near-interface O vacancy complexed with 2 H atoms at a-SiO2/β-Ga2O3(-201), 1.0 Å on the β-Ga2O3 side of interface 1 by r2SCAN (remark: one site in one model; shallow levels aren't counted; the passivant doesn't stay bonded at the defect; includes a wider rearrangement of the stack; its depth differs with its charge) → stable charge with the Fermi level at the VBM of β-Ga2O3 4 e, stable charge with the Fermi level at the CBM of β-Ga2O3 0.00 e
O monovacancy close to the am-Al2O3/beta-Ga2O3(-201) heterointerface, 3.4 Å from interface 1 in a-Al2O3, coordinated by 3 Al by HISS (remark: one site in one model; shallow levels aren't counted; a lower structure may be missing) → stable charge with the Fermi level at the VBM of β-Ga2O3 2 e, stable charge with the Fermi level at the CBM of β-Ga2O3 0.00 e